Q: What does r2SCAN meta-GGA give for monoclinic AlCu (P2/m)?
A: The EPC constant λ is 0.285 and the electronic MFP λe (T = 300 K) is 15.87 nm.

Q: What does r2SCAN meta-GGA give for orthorhombic Al2V (Cmmm)?
A: The EPC constant λ is 0.350 and the electronic MFP λe (T = 300 K) is 5.034 nm.

Task: estimate the r2SCAN meta-GGA result for W2RuPt (Cmmm).
Answer: EPC constant λ 0.400 and electronic MFP λe (T = 300 K) 9.882 nm

Q: What does r2SCAN meta-GGA give for cubic Nb3Ru (Fm-3m)?
A: The EPC constant λ is 0.298 and the electronic MFP λe (T = 300 K) is 11.46 nm.